Simulation summary

| Compound | Space group | System | Method | Remark | Result |
|---|---|---|---|---|---|
| zinc-blende InP | F-43m | Zr on In's site, charge +1, atom: P with 1 Zr at 2.53 Å and 3 In at 2.60 Å, 2.5 Å from the defect | PBEsol ΔSCF on r2SCAN geometries | such values missed their lab check, which had only other elements; one k-point can split like atoms by about 0.3 eV | core-level P 2p binding-energy shift (relative to the perfect crystal) 0.16 eV |
| wurtzite GaN | P63mc | P on N's site next to interstitial H, charge +1, atom: P with 4 Ga at 2.18 to 2.25 Å, part of the defect | PBEsol ΔSCF on r2SCAN geometries | such values missed their lab check, which had only other elements | core-level P 2p binding-energy shift (relative to P on Ga's site at charge +2) -5.01 eV |
| 4H-silicon carbide | - | fluorine–phosphorus defect pair (F_i–P_C), 4H polytype, charge 0, on the C site with 4 Si at 1.88 to 1.90 Å, atom: P with 4 Si at 2.10 to 2.18 Å and 1 F at 2.25 Å, part of the defect | PBEsol ΔSCF on r2SCAN geometries | such values missed their lab check, which had only other elements | core-level P 2p binding-energy shift (relative to P on Si's site at charge +1) -3.33 eV |
| α-quartz SiO2 | P3221 | C on Si's site next to P on Si's site, charge +1, atom: P with 4 O at 1.47 to 1.58 Å, part of the defect | r2SCAN ΔSCF | such values missed their lab check, which had only other elements | core-level P 2p binding-energy shift (relative to P on Si's site at charge +1) -1.78 eV; initial-state part of the P 2p shift (relative to P on Si's site at charge +1) -1.78 eV; final-state (screening) part of the P 2p shift (relative to P on Si's site at charge +1) 0.00 eV |
| β-silicon nitride | - | hydrogen–phosphorus defect pair (H_i–P_Si), charge 0, atom: P with 3 N at 1.73 to 1.79 Å, part of the defect | r2SCAN ΔSCF | such values missed their lab check, which had only other elements | core-level P 2p binding-energy shift (relative to P on Si's site at charge +1) -2.76 eV; initial-state part of the P 2p shift (relative to P on Si's site at charge +1) -2.70 eV; final-state (screening) part of the P 2p shift (relative to P on Si's site at charge +1) -0.06 eV |
| wurtzite AlN | P63mc | P on N's site, charge 0, atom: P with 4 Al at 2.18 to 2.22 Å, part of the defect | r2SCAN ΔSCF | such values missed their lab check, which had only other elements | core-level P 2p binding-energy shift (relative to P on Al's site at charge +2) -7.59 eV; initial-state part of the P 2p shift (relative to P on Al's site at charge +2) -7.31 eV; final-state (screening) part of the P 2p shift (relative to P on Al's site at charge +2) -0.28 eV |
| cubic gallium phosphide | - | missing phosphorus atom, charge -1, atom: P with 4 Ga at 2.35 to 2.38 Å, 3.9 Å from the defect | PBEsol ΔSCF on r2SCAN geometries | such values missed their lab check, which had only other elements | core-level P 2p binding-energy shift (relative to the perfect crystal) -0.43 eV |